{"compound": "a-InGaZnO (In:Ga:Zn = 1:2:1)", "system": "In atom (bonded to 6 O; 2.66 Å from the defect) at interstitial H (charge -1; as a hydroxyl; nearest metals Zn at 2.3 Å, Ga at 2.6 Å, In at 2.7 Å, In at 2.7 Å and In at 2.8 Å)", "method": "HSE06 on r²SCAN geometries", "remark": "such values missed their lab check, which had only other elements; a learned potential made the glass; metals trap two of the electrons, and in HSE06 such forms are almost never as stable as charge +1; includes a lasting rearrangement of the glass", "¹¹⁵In nuclear quadrupole coupling constant (C_Q) [MHz]": -283}
{"compound": "fluorinated bixbyite In2O3(111), with 3.4 F per nm²", "system": "reaction In(OCH3)* + F* + Si(CH3)3(OCH3)(g) → In(OCH3)2* + SiF(CH3)3(g) at a top In atom (originally bonded to 3 O and 3 F), 1.78 nm² cell", "method": "ωB97M-V//r²SCAN+rVV10", "remark": "not checked against measurements", "ligand-uptake reaction energy [eV]": -0.41}
{"compound": "Si diffusion along the symmetric tilt grain boundary of hcp Ru with boundary plane (10-13) and tilt axis [1-210]", "method": "DFT (PBEsol)", "remark": "the same calculation in r2SCAN missed its lab check", "energy of substitutional Si above the most favourable Si configuration there [eV]": 0.00, "energy of the Si_Ru–v_Ru pair above the most favourable Si configuration there [eV]": 1.98, "E(Si interstitial or interstitialcy) − E(most stable Si state there) [eV]": 1.62}
{"compound": "hydroxylated monoclinic-phase HfO2(-111) at 2.3 terminal plus 2.3 bridging OH per nm²", "system": "reaction O-H* + AlHMe2 → O-AlMe2* + H2 (first ligand exchange), 1.31 nm² cell", "method": "transition-state theory on rev-vdW-DF2//r²SCAN+rVV10", "remark": "r2SCAN+rVV10 missed its lab check on barriers", "log10 of the rate constant (s⁻¹) for reaction from the adsorbed state at 100 °C": 4.3, "log10 of the rate constant (s⁻¹) for reaction from the adsorbed state at 200 °C": 6.3, "log10 of the rate constant (s⁻¹) for reaction from the adsorbed state at 300 °C": 7.6, "log10 of the rate constant (s⁻¹) for reaction from the adsorbed state at 400 °C": 8.5}